formula	symmetry	case	functional	net magnetization [Bohr magnetons per atom]
Cs2Rh2NiS4	Fmmm	-	DFT (PBEsol)	0.05
orthorhombic Fe5Ir (100)	Cmmm, orthorhombic	4.0 Å film	DFT-LDA	2.29
orthorhombic FePd2Mn3Ni9	Imm2, orthorhombic	-	DFT (PBEsol)	1.22
rhombohedral Fe4Co3	R-3m, rhombohedral	-	r2SCAN+rVV10	2.40